DFT results

Measurements on Cd2GeO4 (amorphous) find an electron mass of 0.33 m_e.
Q: What does HSE06 with spin-orbit coupling where it matters, over all directions give for Cd2GeO4 [Pnma]?
A: The CBM effective mass is 0.32 mₑ.

Q: What does HSE06 with spin-orbit coupling where it matters, over all directions give for Mg₂Ge₃O₈ [P6₃mc, No. 186]?
A: The CBM effective mass is 0.34 mₑ.

Q: What does r²SCAN+rVV10 give for ZrMo₂O₈ [C2/c, No. 15]?
A: The CBM effective mass is 2.09 mₑ.

Q: What does HSE06 with spin-orbit coupling where it matters, over all directions give for Cd4BeSe5 [I-4] (carriers: electrons)?
A: The CBM effective mass is 0.15 mₑ.